[DFT-LDA] wurtzite-structure AlN with 16.7% of its cation sites occupied by Lu, (0001) growth plane, -3% biaxial strain, disorder represented by a single quasi-random Al40Lu8N48 supercell (remark: the same calculation in r2SCAN+rVV10 missed its lab check): ε_∞ perpendicular to c = 4.98, ε∞ (E ∥ c) = 5.18
[r²SCAN] HfZrO4 (Pc), W on Hf's site next to a vacancy of Hf, polar orthorhombic phase, Hf and Zr in alternate (001) planes, charge -2: Bader charge on a single O atom at 1.0 Å from the defect centre = -1.00 e, 2-atom average of the O net atomic charge (Bader) at 2.4 Å from the defect center = -1.23 e, Bader charge on a single O atom at 2.5 Å from the defect centre = -1.21 e, 2-atom average of the O net atomic charge (Bader) at 2.6 Å from the defect center = -1.29 e, 2-atom average of the O net atomic charge (Bader) at 3.1 Å from the defect center = -1.27 e, Bader charge on a single O atom at 3.2 Å from the defect centre = -1.27 e
[PBE0-D3(BJ)//ωB97X-D3(BJ)] gas-phase reaction Zn(C2H5)2 + N2H4 → Zn(NH2NH)(C2H5) + C2H6: enthalpy change from reactants to products at 298 K = -42.8 kJ mol⁻¹
[optB88-vdW//r²SCAN+rVV10] amorphous SiO2 with 4.1 OH/nm², reaction [C7H17NO2Si]H* + MoCl5 → [C7H17NO2Si]MoCl4* + HCl at a full inhibitor layer of (3-aminopropyl)triethoxysilane (bound by APTES + H* → SiC7H18NO2* + C2H6O; 1.4 per nm²), less one molecule per cell,, lateral cell area: 1.45 nm² (remark: not checked against measurements; an unconfirmed saddle; one patch of a glass that a learned potential made; the slab has a lower form): transition-state level, with the zero of energy at the separated reactants = -0.03 eV, energy barrier with respect to the adsorbed state = 1.49 eV
[r²SCAN] copper dialuminide (CuAl2) (I4/mcm, No. 140), Cu_Al–V_Al defect complex (remark: this method missed its lab check on diffusion in compounds; a lower path may exist): E_m in the basal plane = 0.69 eV, activation energy for diffusion in the basal plane (formation + migration), stoichiometric crystal at 300 °C = 2.50 eV, activation energy for migration along [001] = 0.69 eV, activation energy for diffusion along c (formation + migration), stoichiometric crystal at 300 °C = 2.50 eV
[r²SCAN+rVV10] one Li adatom on free-standing monolayer 1T-PtSe2 with one Pt vacancy (remark: this method missed its lab check): energy at the penetration transition state, referenced to the free atom = -1.99 eV, formation energy of the pass-through transition state, referenced to bulk Li = -0.37 eV, relative energy of the pass-through transition state (zero: adatom on pristine sheet) = 0.10 eV
[ωB97M-V//ωB97X-D3(BJ)] gaseous SOF4, name: thionyl tetrafluoride: O 2p weight in the hole orbital created by vertical ionization = 73 %, F 2p weight in the hole orbital created by vertical ionization = 24 %, r_rms (ionized orbital, vertical ionization) = 1.3 angstrom
[CCSD(T)//ωB97X-D3(BJ)] gas-phase dissociation SiMe3(NC4H8) → SiMe3 + NC4H8, ligand: pyrrolidino (remark: not checked against measurements): dissociation energy at 0 K = 4.11 eV
[DD-PBE0 on HSE06 geometries] hafnium silicate (HfSiO4) (I41/amd, No. 141), vacant Si site (VSi), charge 0, spin 1, about C1 symmetry, nucleus: O with 2 Hf at 1.97 Å, 2.38 Å from the atom with the most spin (remark: a lower, rearranged state exists; the state is in doubt): isotropic hyperfine parameter a for ¹⁷O = -9.00 MHz, A_dip(¹⁷O) (A∥ = A_iso + 2A_dip) = -4.69 MHz, ¹⁷O quadrupole coupling constant = -1.22 MHz, atomic spin population (Voronoi partitioning) = 0.056 electrons
[transition-state theory on r²SCAN+rVV10] F-covered amorphous HfO2 (6.7 F atoms/nm²), ligand transfer F* + SOCl2 → Cl* + SOFCl, which hands Cl to a top Hf atom (originally bonded to 5 F and 1 O), lateral cell area of 1.19 nm² (remark: this method missed its lab check on barriers; a higher saddle may lie on the way; a lower path may exist; one patch of a glass that a learned potential made; the barrier may be largely the molecule's release from another site; the surface is metastable, as it has a lower form): log10 of the rate per empty site in s⁻¹ for gas-phase reactant at 1 Torr crossing the barrier at 150 °C = -3.9, log10 of the rate per empty site in s⁻¹ for gas-phase reactant at 1 Torr crossing the barrier at 250 °C = -3.0, log10 of the rate per empty site in s⁻¹ for gas-phase reactant at 1 Torr crossing the barrier at 350 °C = -2.3, common logarithm of the elementary-step rate constant in s⁻¹ at 150 °C, referenced to the adsorbed state = -2.2, common logarithm of the elementary-step rate constant in s⁻¹ at 250 °C, referenced to the adsorbed state = 0.6, common logarithm of the elementary-step rate constant in s⁻¹ at 350 °C, referenced to the adsorbed state = 2.6
[RPBE at r²SCAN's lattice] alpha-Al2O3 (R-3c), C on O's site next to interstitial H, charge +3, C1 symmetry: C-H bond distance at the defect site = 1.072 angstrom
[rev-vdW-DF2 on r²SCAN+rVV10 geometries] non-crystalline Si4O5N2, reaction Si-N + H2O → Si-OH + H-N of one molecule with one Si-N bond, one representative bond, length 1.76 Å, reacting Si center with 3 O and 1 N neighbors, departing N with 3 Si at 111° and 119° relative to the bond (remark: barely checked against measurements; a learned potential made the glass; probably about 0.2 eV too low, to judge by coupled cluster on molecules; the highest of 2 saddles): E_TS (vs. free gas + empty glass) = 1.48 eV, energy barrier relative to the most stable pre-reaction complex at the bond = 1.73 eV
[r²SCAN+rVV10//rev-vdW-DF2] the reaction CO2* → CO* + O* on Ru(10-15) (remark: the same calculation in rev-vdW-DF2 missed its lab check): activation energy from the adsorbed reactant = 0.62 eV, apparent activation barrier, referenced to the gas-phase reactant = -0.86 eV
[PBEsol on HSE06 geometries] bixbyite yttrium oxide, vacant O site (VO), charge +1, spin 1/2, about C1 symmetry, nucleus: Y with 5 O at 2.18 to 2.30 Å, 4.25 Å from the atom with the most spin (remark: hardly checked against measurements for such a metal; the orbital term is left out, and may be large; the isotropic part lacks core polarization): isotropic HFCC of ⁸⁹Y = -61.7 MHz, anisotropic ⁸⁹Y hyperfine parameter b (A∥ = a + 2b) = -4.06 MHz
[HSE06 on r²SCAN geometries] monoclinic β-Ga2O3 (C2/m) with 4.17% of the Ga atoms replaced by Tl (1.6×10²¹ cm⁻³), dopants: neutral and periodic, site neighbors: 6 O, lattice: undoped r2SCAN, site symmetry: m, SOC: off (remark: not checked against measurements): dopant-induced energy shift of the lowest-lying state split from the valence-band edge = -0.172 eV, spectral weight of the lowest sublevel of the split valence band edge = 11 %, E_v(doped) − E_v(undoped) for the second-lowest sublevel of the split edge = -0.120 eV, spectral weight of the second-lowest sublevel of the split valence band edge = 18 %, shift on doping of the third-lowest level into which the valence band edge splits = 0.042 eV, spectral weight of the third-lowest level into which the valence band edge splits = 64 %
[DD-PBE0] substitutional F on the O site in amorphous In-Zn-O (In:Zn = 1:2), O site, host d(O–Zn) = 1.88, 1.92, 1.94, 2.12 Å, E_F = E_CBM, μ = ½E(F2) and ½E(O2) (remark: a learned potential made the glass; not checked against measurements; one site in one model): E^f (q = +1) = -1.07 eV, E^f (q = -1) = 0.87 eV